Computed values

compound, case, method, remark, "lower bound for the base-10 logarithm of the ratio of uptake rates on clean, unterminated Si versus SiOCH at 600 °C", upper bound on log10 of the ratio of the uptake rate on bare Si to that on SiOCH at 600 °C
"bare Si(100), with buckled dimers (p(2×2)) versus methylated amorphous SiO2 (a model of SiOCH), with 2.8 Si-CH3 and 1.4 OH per nm²", "initial uptake of Ge2H6 with no inhibitor, at 10 Pa precursor", transition-state theory on r²SCAN+rVV10 (no better than guessing on published processes), "this method missed its lab check on sticking probabilities; first steps on ideal surfaces, not a film's selectivity; one patch of a glass that a learned potential made; the limits are for a further step that takes 1 s or no time; the slab may have a lower form; this approach missed its lab check on selectivity", 11.1, 12.4